Computed values

Q: What does optB86b-vdW give for MoBiAs (space group C2/m, monoclinic)?
A: The theoretical band gap is 0.00 eV.

Task: estimate the PBEsol result for Si2Ge3C (space group Imm2, orthorhombic) (+2.25% shear strain between [010] and [100]).
Answer: electronic density of states near the Fermi level (within about 0.2 eV) 0.050 states/eV per atom, strain energy E_s 1.383 meV/atom and shear stress τ 1.110 GPa